Sn$_4$In$_2$Mg$_3$ in C2/m, #12
functional: r2SCAN meta-GGA
Re ε$_r$ at 633 nm wavelength: -34
absorptive part ε$_2$ of the complex permittivity for 633 nm light: 28

Na3Bi2UTe6 in C2/m
functional: r²SCAN+rVV10
formation enthalpy: -0.81 eV/atom

RbLaSiC$_4$N$_8$ in I-4, #82
functional: r2SCAN meta-GGA
splitting of the top two valence bands: 0.15 eV

TlAuI6 in P-1
functional: r²SCAN+rVV10
Tl 6s orbital occupancy per atom: 2.0
mean energy of the filled thallium 6s states measured from the valence band edge: -4.15 eV
Tl 6p orbital occupancy per atom: 0.9
Au 5d orbital occupancy per atom: 9.3
mean energy of the filled gold 5d states measured from the valence band edge: -4.22 eV
I 5p orbital occupancy per atom: 5.1

C20H12FeN8Pt in P-1
functional: r²SCAN+rVV10
m$_h$* at 10° from [1−10]: 1.8 m_e
m$_h$* at 10° from [110]: 2.2 m_e

PtSr$_2$Ge$_3$ in Pmm2, #25
functional: r2SCAN meta-GGA
shear modulus μ: 33.9 GPa
E-modulus: 85.9 GPa
Poisson ratio (ν): 0.27
mass density: 6.58 g cm⁻³
bulk modulus under hydrostatic loading: 58.0 GPa
elastic anisotropy (universal index): 0.57

ScAgGeS$_3$ in Pnma, #62
functional: r2SCAN meta-GGA
S 3p orbital occupancy per atom: 4.7
mean energy of the filled sulfur 3p states measured from the valence band edge: -3.03 eV

BiAlCdTe in R3m, #160
functional: r²SCAN+rVV10
mean atoms-in-molecules (AIM) charge on Cd: 0.51 e
mean atoms-in-molecules (AIM) charge on Al: 1.66 e
mean atoms-in-molecules (AIM) charge on Bi: -1.29 e
mean atoms-in-molecules (AIM) charge on Te: -0.87 e

GaInAg$_2$Se$_4$ in I-4, #82
functional: r²SCAN+rVV10
m$_e$*: 0.09 m_e

Ti$_4$GeC$_2$P in P-6m2, #187
functional: r2SCAN meta-GGA
cell volume per atom: 13.0 Å³ per atom

Ga$_3$Au$_3$Y in P2$_1$/m, #11
functional: r2SCAN meta-GGA
unscreened Drude plasma frequency ħω_p: 4.43 eV
minimum Drude plasma frequency over polarization directions: 3.23 eV
position of the lowest plasmon resonance: 13.21 eV
localized surface plasmon resonance quality factor −ε$_1$/ε$_2$ at 633 nm: 0.17
absorptance averaged over the solar spectrum in the opaque limit: 35 %
fraction of daylight transmitted by a 10-nm-thick film: 21 %

HfZnBa$_2$Se$_5$ in Cmc2$_1$, #36
functional: r²SCAN+rVV10
mean atoms-in-molecules (AIM) charge on Ba: 1.44 e
mean atoms-in-molecules (AIM) charge on Zn: 0.78 e
mean atoms-in-molecules (AIM) charge on Hf: 2.12 e
mean atoms-in-molecules (AIM) charge on Se: -1.16 e

PdMnS$_4$ in Imma, #74
functional: r2SCAN meta-GGA
mean atomic spin moment of manganese including its induced spin density: 2.98 μ_B

BaAg2SiO4 in I222
functional: r2SCAN meta-GGA
mean atoms-in-molecules (AIM) charge on Ag: 0.59 e
mean atoms-in-molecules (AIM) charge on Ba: 1.58 e
mean atoms-in-molecules (AIM) charge on Si: 3.29 e
mean atoms-in-molecules (AIM) charge on O: -1.51 e

Cu$_3$LaSe$_3$ in P-31m, #162
functional: r2SCAN meta-GGA
La 5d orbital occupancy per atom: 2.0
La 4f orbital occupancy per atom: 0.2
mean energy of the filled lanthanum 4f states measured from the valence band edge: -1.74 eV
Cu 3d orbital occupancy per atom: 9.8
mean energy of the filled copper 3d states measured from the valence band edge: -2.18 eV
Se 4p orbital occupancy per atom: 4.7

AgPdMgCa in F-43m, #216
functional: r2SCAN meta-GGA
Pd 4d orbital occupancy per atom: 9.7
band center ε_4d − E$_F$ of occupied Pd states: -2.77 eV
Ag 4d orbital occupancy per atom: 9.9
band center ε_4d − E$_F$ of occupied Ag states: -5.26 eV